First-principles data

At the r2SCAN+rVV10 level, TaKF6 (space group P42/mcm) shows a calculated band gap of 7.1 eV.
According to DFT (r2SCAN), GaAlB2O6 (space group R-3) has a net magnetic moment of 0.0 μB/atom.